Calculated properties

PoSe3 (Im-3m) by r²SCAN -> lattice constant a 5.920 Å, density 7.138 g/cm³, mean distance to the nearest neighbour 2.960 Å, shortest distance from Se to its first shell of neighbours 2.960 Å, longest distance from Se to its first shell of neighbours 2.960 Å
Ba₂CdSeO₆ (#225) by HSE06 -> lattice constant a 8.164 Å, density 6.860 g/cm³, mean distance to the nearest neighbour 2.072 Å
MoRh (#123) by r²SCAN -> lattice constant a 2.728 Å, lattice constant c 3.893 Å, density 11.40 g/cm³, mean distance to the nearest neighbour 2.728 Å, shortest distance from Rh to its first shell of neighbours 2.728 Å, longest distance from Rh to its first shell of neighbours 2.740 Å
Mn₂Al (#139) by r²SCAN -> lattice constant a 2.774 Å, lattice constant c 8.801 Å, density 6.709 g/cm³, mean distance to the nearest neighbour 2.396 Å, shortest distance from Al to its first shell of neighbours 2.508 Å, longest distance from Al to its first shell of neighbours 2.839 Å